DFT results

Crystal  Symmetry  System  Theory  ²⁷Al quadrupolar coupling constant [MHz]  Voronoi spin population of the atom [electrons]
alpha-Al2O3  R-3c  Mo on Al's site, charge +2, spin 1/2, about C1 symmetry, nucleus: Al with 6 O at 1.84 to 1.96 Å, 3.32 Å from the atom with the most spin  DD-PBE0 on HSE06 geometries  -1.76  0.005
aluminum nitride (AlN)  -  hafnium dopant on an aluminum site paired with the nitrogen vacancy, charge +1, spin 1/2, about Cs symmetry, nucleus: Al with 3 N at 1.86 to 1.89 Å, 2.98 Å from the atom with the most spin  DD-PBE0 on HSE06 geometries  14.4  0.036